Simulation summary

Formula; Symmetry; Method; Remark; Mixing energy relative to ScZr2NbC4 and ScTi2NbC4 in the Imma structure [meV per atom]
ScZrTiNbC4; Imma; mBEEF; doubtful: it includes the strain energy of another functional's geometry; 38.88